Calculated properties

| Compound | Symmetry | Case | Functional | Result |
|---|---|---|---|---|
| WRh3 | P63/mmc | - | vdW-DF-C09 | mean density of states in a window of roughly ±0.4 eV centred on E_F 0.706 states/eV per atom |
| Zr6CO | R32 | neutral Zr-site vacancy (V_{Zr}) (next to 2 O), 32-atom cell | DFT (PBEsol) | mean density of states in a window of roughly ±0.4 eV centred on E_F 0.871 states/eV per atom |
| Pb2TiNbO6 | P4/mmm | Bi substituting for Pb, 1 in 8 | DFT (LDA) | mean density of states in a window of roughly ±0.4 eV centred on E_F 0.327 states/eV per atom |
| Pd6CdGa | P-6m2 | - | optB86b-vdW | mean density of states in a window of roughly ±0.4 eV centred on E_F 0.911 states/eV per atom |
| Ti8C3N2 | C2/m | neutral C-on-N antisite, 26-atom cell | DFT (PBEsol) | mean density of states in a window of roughly ±0.4 eV centred on E_F 0.459 states/eV per atom |
| NiAs-type scandium monotelluride | - | - | HISS | mean density of states in a window of roughly ±0.4 eV centred on E_F 0.418 states/eV per atom |
| RbPdCuF5 | Imma | neutral Pd-on-Cu antisite (Pd_{Cu}), 32-atom cell | DFT (LDA) | mean density of states in a window of roughly ±0.4 eV centred on E_F 0.594 states/eV per atom; net spin magnetisation per cell 0.002 Bohr magnetons; largest single-site spin moment (m_max) 0.001 Bohr magnetons |
| TaSn2Pt2Se10 | P-3m1 | neutral Ta-on-Sn antisite (Ta_{Sn}), 45-atom cell | r2SCAN+D3(BJ)-ATM | mean density of states in a window of roughly ±0.4 eV centred on E_F 0.221 states/eV per atom |
| MgY2Zn4 | C2/m | - | DFT (LDA) | mean density of states in a window of roughly ±0.4 eV centred on E_F 0.601 states/eV per atom |
| FeCoSi | Pnma | Ir-on-Co substitution (Ir_{Co}), 12.5% Ir | DFT (r2SCAN) | mean density of states in a window of roughly ±0.4 eV centred on E_F 0.614 states/eV per atom; near-E_F spin polarization -43.75 %; net spin magnetisation per cell 26.1 Bohr magnetons; largest single-site spin moment (m_max) 2.745 Bohr magnetons |
| Mg3Au4Sn | Im-3m | Ga-on-Sn substitution (Ga_{Sn}), 1 in 4 | DFT (PBEsol) | mean density of states in a window of roughly ±0.4 eV centred on E_F 0.289 states/eV per atom |
| TaMoS3Te | P2/m | Sb-on-Mo substitution (Sb_{Mo}), 1 in 4 | HISS | mean density of states in a window of roughly ±0.4 eV centred on E_F 0.240 states/eV per atom |